First-principles data

Formula  Space group  System  Theory  Remark  Result
hexagonal gallium sesquisulfide  P61, #169  under biaxial strain of +2% in the (0001) plane, other dimensions fixed  DFT-PBEsol  -  energy relative to the unstrained cell 3.575 meV/atom; mean in-plane stress, positive in tension 1.254 GPa
PdTa3  Pm-3n, #223  -  DFT-HSE06  -  bulk modulus 222 GPa
AlAuMg2Te4  I-42m, #121  at p = 1.5 GPa  SevenNet-0 (machine-learned potential)  -  volume 32 Å³/atom
Ta2TiCo9  P-3m1  -  DFT (LDA)  -  density of states within about 0.4 eV of the Fermi level 1.252 states/eV per atom
Tl2HSeBr  P21/m  -  DFT-PBEsol  -  theoretical band gap 1.4 eV
Cs2KCu3As2  R-3m  -  DFT-r2SCAN  -  hole mass (harmonic mean over directions) 1.209 m_e; highest zone-centre vibration of the computed cell 282.9 cm⁻¹
TaZn6Al  P4/mmm  -  DFT-PBEsol  without LO-TO splitting  highest zone-center phonon 253 cm-1
GeRu5  P2/m, #10  +2% axial strain along [010] at fixed cross-section  DFT-HSE06  without LO-TO splitting  highest zone-center phonon 267 cm-1